Calculations on Sn3SiO8 (Immm) ((001)-plane biaxial strain: +2.25%) with PBEsol yield a volume of 11.5 Å³/atom.
Calculations on Nb2MoVO8 (Pm) with PBEsol yield a lattice constant a of 4.796 Å, a lattice constant b of 2.869 Å, a lattice constant c of 9.598 Å, a density of 5.793 g/cm³, a mean distance to the nearest neighbour of 1.966 Å and a β of the conventional cell of 90.60 °.
With LDA, we obtain for PbMgS2 (P3m1) an elastic constant C11 of 54.06 GPa, an elastic constant C12 of 34.03 GPa, an elastic constant C13 of 36.13 GPa, an elastic constant C33 of 79.11 GPa and an elastic constant C44 of -66.21 GPa.
Calculations on C15 NbCo2 (Fd-3m) ((110)-plane biaxial strain: -0.75%) with PET-MAD-S 1.6 (machine-learned potential) yield an energy relative to the unstrained cell of 1.743 meV/atom and a mean in-plane stress, positive in tension of -3.023 GPa.